crystal; space group; theory; remark; formation energy from the elements [eV atom⁻¹]; observed
CuGaW2O8; P2; PBE; -; -1.80; -
NiFe; R-3m; PBE; doubtful: it includes the strain energy of another functional's geometry; 0.01; -
ordered Ga0.5Al0.5Sb; P2/m; PET-OMat-S (machine-learned potential); -; -0.04; -
Bi3SbTe6; R3m; PET-MAD-S 1.6 (machine-learned potential); doubtful: it includes the strain energy of another functional's geometry; -0.23; -
LiMnPO4; R-3; PBEsol; not the ground state; -2.09; -
HfNb3O8; Pmmm; r²SCAN; -; -3.03; -
FeCo; Imma; MACE-MPA-0 (machine-learned potential); -; -0.02; -
MgZnO2; P3m1; LAK; doubtful: it includes the strain energy of another functional's geometry; -2.37; -
Na2MgVF8; I-4; PBE+U; -; -3.16; -
In2Ga2SSe3; P3m1; PBE+D3(BJ); -; -0.53; -
CaOsS3; I4/mcm; TPSS; doubtful: it includes the strain energy of another functional's geometry; -0.66; -
PbCrF5; P2_1/c; PBE+U; -; -2.90; -
Ga3SbTe6; R3m; PBE+D3(BJ); -; -0.16; -
PbSi3C4; P3m1; PET-OMat-S+D3(BJ) (machine-learned potential); -; 0.33; -
ordered MoSe0.5Te1.5; Pm; r2SCAN+D3(BJ); -; -0.37; -
Cu3In2GaSe6; P-4m2; PBE; doubtful: it includes the strain energy of another functional's geometry; -0.43; -
ordered In0.5Ga0.5Se; Cm; r2SCAN+rVV10; doubtful: it includes the strain energy of another functional's geometry; -0.64; -
IrRhNiAl3; P3m1; MACE-MPA-0 (machine-learned potential); -; -0.88; -
CrMn2AsO7; Cm; PBE+U; -; -1.94; -
InGaAs2; Aem2; r²SCAN; -; -0.41; -
Zn2HfGeO6; R3; optB86b-vdW; doubtful: it includes the strain energy of another functional's geometry; -2.28; -
1T-HfSe2; P-3m1; PBEsol; doubtful: it includes the strain energy of another functional's geometry; -1.33; -
Al2Cu; C2/m; PBE; doubtful: it includes the strain energy of another functional's geometry; -0.07; Al2Cu (θ, I4/mcm): formation enthalpy = -40.2 kJ/mol
La2RhZn; P4/mmm; BLYP; -; -0.57; -